First-principles data

[HSE06 with independent particles] barium titanium oxide (BaTiO3) (No. 38), wavelength: 589: absorption coefficient at 589 nm on HSE06's bands = 0 per μm, electronic permittivity by independent particles on HSE06's bands = 4.59, Abbe number on HSE06's bands = 26.4 [experiment: BaTiO3 (P4mm): electronic permittivity = 5.8 (square of refractive index)]
[HSE06 with independent particles] 3C-SiC, wavelength: 589: absorption coefficient at 589 nm on HSE06's bands = 0 per μm, electronic permittivity by independent particles on HSE06's bands = 5.96 [experiment: electronic permittivity = 6.5 (3C)]
[HSE06 with independent particles] BaSrNiWO6 (No. 216), wavelength: 589: absorption coefficient at 589 nm on HSE06's bands = 0 per μm, electronic permittivity by independent particles on HSE06's bands = 4.43, Abbe number on HSE06's bands = 26.7
[HSE06 with independent particles] cesium strontium chloride (CsSrCl3) (No. 62), wavelength: 589: absorption coefficient at 589 nm on HSE06's bands = 0 per μm, electronic permittivity by independent particles on HSE06's bands = 2.56, Abbe number on HSE06's bands = 50.0